- Ti2In (space group P63/mmc): r2SCAN E_f -0.19 eV/atom
- RbHgScF6 (space group P312), -1.2% uniaxial strain along [11-20]: r2SCAN (remark: doubtful: two programs disagree under PBEsol) unit cell dimension c 5.748 Å
- ordered Rb0.5Cs0.5PbAs (space group C2/m): PBEsol (remark: doubtful: it relaxed to a cell whose proportions differ from the given one's by over 8%) elastic stiffness c33 33.60 GPa, elastic stiffness c44 16.29 GPa, Poisson's ratio ν_H in the Hill approximation 0.281, longitudinal acoustic velocity (polycrystalline average) 2.621 km/s, S-wave velocity of the polycrystalline material 1.447 km/s, Θ_D (elastic) 146.3 K
- ordered Na0.5Li1.5BF5 (space group C2/m), -0.5% biaxial strain in the (001) plane: PET-OMat-S (machine-learned potential) average volume per atom 11.3 Å³ per atom
- ordered CaOBr0.5Cl0.5 (space group C2/m): rVV10 bulk modulus 31 GPa
- MgCd2S2Te (space group P3m1): PBEsol G_VRH 15.58 GPa, Young's modulus (Voigt–Reuss–Hill average) 42.38 GPa, elastic stiffness c11 77.68 GPa, elastic stiffness c12 39.40 GPa, elastic stiffness c13 34.71 GPa, elastic stiffness c33 81.90 GPa
- Sr3In2O6 (space group I4/mmm), on the lattice of Sr3Ga2O6: revTPSS computed smallest valence-to-conduction band gap at the same k-point 2.670 eV
- Ni6SiAs (space group P4/mmm): PBEsol G_VRH 96.49 GPa, Young's modulus (Voigt–Reuss–Hill average) 253.3 GPa, elastic stiffness c11 330.7 GPa, elastic stiffness c12 173.8 GPa, elastic stiffness c13 171.8 GPa, elastic stiffness c33 328.5 GPa
- YBiO2I2 (space group P4mm), +1% biaxial strain in the (001) plane: MACE-MPA-0+D3(BJ) (machine-learned potential) average volume per atom 24.3 Å³ per atom
- CaFe2Si2 (space group Fmmm): rVV10 average volume per atom 15.5 Å³ per atom
- Fe7Al2 (space group P-3m1): MACE-MPA-0 (machine-learned potential) lowest zone-center optical phonon frequency (negative if imaginary) 125.3 cm⁻¹
- PbSnSeTe (space group R-3m): PBEsol average volume per atom 29.7 Å³ per atom